Simulation summary

Q: What does transition-state theory on rev-vdW-DF2//r²SCAN+rVV10 give for the reaction [C2H3O2]* + Mo(NMe2)4 → NMe2* + [C2H3O2]Mo(NMe2)3* (Mo(NMe2)4 = tetrakis(dimethylamido)molybdenum) at a full inhibitor layer of acetic acid (bound by AcOH → C2H3O2* + ½ H2; 7.4 per nm²), less one molecule per cell, on bare (110) face of tungsten (A = 1.48 nm², P = 10 Pa) (remark: not checked against measurements; a structure isn't fully relaxed; from a constrained structure, not a true saddle; the final products' energy is unknown; with estimated vibrations)?
A: The log10 of the net rate per site in s⁻¹, ignoring competing reactions (150 °C) is -80.9, the log10 of the net rate per site in s⁻¹, ignoring competing reactions (250 °C) is -66.6 and the log10 of the net rate per site in s⁻¹, ignoring competing reactions (350 °C) is -56.9.

Task: estimate the transition-state theory on r²SCAN+rVV10 result for the reaction O-H* + MoO2Cl2 → O-MoO2Cl* + HCl at a full inhibitor layer of bis(dimethylamino)dimethylsilane (bound by SiMe2(NMe2)2 + H* → SiC4H12N* + C2H7N; 1.8 per nm²) on amorphous Al₂O₃ with 7.2×10¹⁴ OH/cm² (A = 1.11 nm², P = 10 Pa) (remark: not checked against measurements; one patch of a glass that a learned potential made; the slab has a lower form; with estimated vibrations).
Answer: log10 of the net rate per site in s⁻¹, ignoring competing reactions (250 °C) 1.8, log10 of the net rate per site in s⁻¹, ignoring competing reactions (400 °C) 1.9 and log10 of the net rate per site in s⁻¹, ignoring competing reactions (550 °C) 1.5